(101) surface of α-cristobalite SiO2 with 4.9 Q³ silanols/nm², band of the rock of CH2 bonded to two C (mixed with the rock of CH3 bonded to C; one mode per cell) at the reacting site before the step O-Ru(EtCp)* + N2H4 → O-Ru(NHNH2)* + EtCpH (earlier: Ru(EtCp)(dmpd) binds at O-H and loses dmpd as Hdmpd; dmpd = 2,4-dimethylpentadienyl), lateral cell size 1.6 nm²
functional: GGA-PBEsol
remark: such values missed their lab check in r2SCAN+rVV10; another conformer than in r2SCAN+rVV10
harmonic wavenumber: 756 cm-1